DFT (r2SCAN) predicts that a Si dangling bond (backed by two Si and one O) with added O near the interface of HfO2/SiO2 on Si(001) (0.6 Å below the upper SiO2/Si(001) interface (interface 1), in the Si) (remark: one site in one model; the site was built around H, so may be tight; a lower structure may be missing; the passivant also bonds to other atoms; the defect moves or rebonds away from this site; not checked against measurements) has a binding energy (positive if bound) relative to a free O atom (charge +1 before and after) of 7.00 eV, a binding energy (positive if bound) relative to a free O atom (Fermi level at the VBM of Si) of 7.00 eV and a binding energy (positive if bound) relative to a free O atom (Fermi level at mid-gap of Si) of 6.74 eV.